Simulation summary

Au(001)/MgWO4(010) stack / r²SCAN+rVV10 (remark: this method failed a lab check: a work of adhesion's change between two substrates) / interfacial work of separation: 0.570 J/m2 / W_ad (capped at 2γ_metal): 0.570 J/m2 / contact angle (CA): 126 degrees
AgInO2(01-12) with a ThOTe(001) overlayer / r²SCAN+rVV10 / interfacial work of separation: 0.427 J/m2 / shortest interatomic distance across the interface: 2.83 Å / interfacial dipole: -0.126 eV
P212121 As2O5(110) on R-3 ZnTiO3(0001), fit 2 / r²SCAN+rVV10 / interfacial work of separation: 1.11 J/m2 / shortest interatomic distance across the interface: 1.81 Å / interfacial dipole: 1.70 eV
Ba3SnO(100) with a Pt(100) overlayer, coincidence cell 2 / r²SCAN+rVV10 / interfacial work of separation: 3.02 J/m2 / shortest interatomic distance across the interface: 2.71 Å / ΔΦ (Pt relative to Ba3SnO): 2.85 eV